At the LDA level, Ca4YScSe6 (C2/m) (remark: doubtful: it includes the strain energy of another functional's geometry) shows a formation energy from the elements of -1.97 eV atom⁻¹.